HSE06 gives Na4K2I5Cl (space group C2/m, #12) (+1.2% shear strain between [010] and [001]) a mean NN distance of 3.165 angstrom, a minimum first-shell coordination distance d_min of K of 3.090 angstrom and a maximum first-shell bond length around potassium of 3.486 angstrom. r²SCAN predicts that intermetallic Rh4AgCu (space group Amm2, #38) (on the lattice of Co4AgCu) has a mean NN distance of 2.542 angstrom and a mean distance between the rhodium site and the 12 closest atoms of 2.578 angstrom. r²SCAN gives titanium vanadium carbide (TiV3C3) (space group R3m, #160) (+3% biaxial strain in the (0001) plane, other dimensions held) a mean NN distance of 2.063 angstrom, a minimum first-shell coordination distance d_min of V of 1.990 angstrom and a maximum first-shell bond length around vanadium of 2.199 angstrom. r²SCAN predicts that intermetallic Nb3W2 (space group C2/m, #12) has a mean NN distance of 2.772 angstrom, a lattice constant a of 13.39 angstrom, a b of 4.556 angstrom, a c of 5.636 angstrom, a conventional unit-cell parameter β of 98.51 ° and an average distance from the Nb site to its first coordination shell of 2.954 angstrom. r²SCAN+rVV10 predicts that SnCdSeTe (space group R3m, #160) (on the lattice of SnGeSeTe) has a mean NN distance of 2.962 angstrom and an average distance from the Cd site to its first coordination shell of 2.924 angstrom. HSE06 predicts that lead zirconium titanium oxide (PbZrTi2O7) (space group P21/m, #11) (on the lattice of PbHf2ZrO7) has a mean NN distance of 1.946 angstrom and a mean distance between the titanium site and the 6 closest atoms of 2.082 angstrom. r²SCAN predicts that Sr2Ca2AsBiO (space group I4mm, #107) (+3% biaxial strain in the (110) plane, other dimensions held) has a mean NN distance of 2.811 angstrom, a minimum first-shell coordination distance d_min of Sr of 2.531 angstrom and a maximum first-shell bond length around strontium of 3.534 angstrom. r²SCAN predicts that TaNbN2 (space group P-3m1) (on the lattice of TaMoN2) has a mean NN distance of 2.197 angstrom and a mean distance between the niobium site and the 6 closest atoms of 2.209 angstrom.